Rb2PdPtO4 (space group Amm2) / DFT (PBEsol) / formation enthalpy: -0.96 eV atom⁻¹